First-principles data

Task: estimate the vdW-DF3-opt2 result for a (110) slab of tetragonal CuRhTi (space group I4mm) (t_film = 8.9 Å).
Answer: DOS near E_F (about ±0.2 eV) 0.871 states/eV per atom

Task: estimate the GGA-PBEsol result for tetragonal AgIn4Mg5 (space group P4/mmm).
Answer: DOS near E_F (about ±0.2 eV) 0.383 states/eV per atom, isotropic shear modulus μ (Hill approximation) 11.08 GPa, Young's modulus (Voigt–Reuss–Hill average) 30.87 GPa, single-crystal elastic constant C11 58.08 GPa, single-crystal elastic constant C12 36.94 GPa and single-crystal elastic constant C13 47.34 GPa

Task: estimate the DFT-LDA result for tetragonal Ga2NY4 (space group I4/mmm).
Answer: DOS near E_F (about ±0.2 eV) 0.547 states/eV per atom

Task: estimate the SOGGA result for a (100) slab of tetragonal CoNi2Zn (space group I4/mmm) (t_film = 7.1 Å).
Answer: DOS near E_F (about ±0.2 eV) 1.250 states/eV per atom and maximum site-projected spin moment 1.907 μ_B

Q: What does r²SCAN+SOC give for a (010) slab of orthorhombic RuSiTa (space group Pnma) (t_film = 3.8 Å)?
A: The DOS near E_F (about ±0.2 eV) is 0.726 states/eV per atom.

Task: estimate the GGA-PBEsol result for a (001) slab of monoclinic Au6In2Pd (space group C2/m) (t_film = 8.0 Å).
Answer: DOS near E_F (about ±0.2 eV) 0.355 states/eV per atom

Q: What does r²SCAN give for a (11-20) slab of trigonal Al3NbTi2 (space group P-3m1) (t_film = 9.0 Å)?
A: The DOS near E_F (about ±0.2 eV) is 0.824 states/eV per atom.

Task: estimate the r²SCAN result for a (100) slab of tetragonal Hf2ScSi2 (space group P4/mbm) (t_film = 10.5 Å).
Answer: DOS near E_F (about ±0.2 eV) 0.940 states/eV per atom

Task: estimate the r²SCAN+rVV10 result for orthorhombic NbRu5 (space group Cmmm).
Answer: DOS near E_F (about ±0.2 eV) 0.996 states/eV per atom

Task: estimate the r²SCAN+SOC result for tetragonal HgS3Sn2 (space group I4/mmm).
Answer: DOS near E_F (about ±0.2 eV) 0.275 states/eV per atom

Q: What does r²SCAN give for a (111) slab of cubic Cd3Ni (space group Pm-3m) (t_film = 4.7 Å) (remark: doubtful)?
A: The DOS near E_F (about ±0.2 eV) is 0.636 states/eV per atom.

Q: What does optB88-vdW give for a (110)-cut slab of CoPdTiZr (≈8-Å-thick layer, indices in the ordered crystal's lattice basis)?
A: The DOS near E_F (about ±0.2 eV) is 0.882 states/eV per atom.